According to a mean-field microkinetic model on r2SCAN+rVV10//rev-vdW-DF2 (worse than guessing on published processes), the thermal ALD cycle Ni(Me-amd)2 → Al(CH$_{3}$)$_{2}$Cl → H$_{2}$ for NiAl on the Al-terminated (100) face of NiAl (doses: 10 Pa for 2 s then 100 Pa for 10 s then 100 Pa for 10 s, with 5 s purges, Me-amd: N,N'-dimethylacetamidinate) (remark: this model missed its lab check; growth from the precursor alone may be false; the precursor already loosens a ligand as it lands; the model has no sink for the precursor's carbon, so any that stays limits growth; the cycles deposit an excess of the co-reactant's metal, off the film's composition, with solid AlN favoured; the co-reactant alone keeps depositing its own metal; not yet steady) has a net areal density of Al atoms added per cycle at 400 °C of 360 atoms/nm² and a net areal density of Ni atoms added per cycle at 400 °C of 0.31 atoms/nm².
At the level of a mean-field microkinetic model on RPBE//rev-vdW-DF2 (worse than guessing on published processes), thermal ALD of CuAl on Al/Cu-terminated η2-CuAl(001) (axes b < c < a) from Cu(acac)2, then Al(CH3)3, then H2 (doses: 10 Pa for 2 s then 100 Pa for 10 s then 100 Pa for 10 s, with 5 s purges, acac: acetylacetonate) (remark: this model missed its lab check; growth from the precursor alone may be false; the precursor already loosens a ligand as it lands; the model has no sink for the precursor's carbon, so any that stays limits growth; saturation is unsure, as dense layers rebuild the surface; no growth of CuAl, with solid Al2O3 favoured; that may be false, as this functional puts deposition too far uphill) shows a net areal density of Al atoms added per cycle at 200 °C of 0.00 atoms/nm² and a net areal density of Cu atoms added per cycle at 200 °C of 0.00 atoms/nm².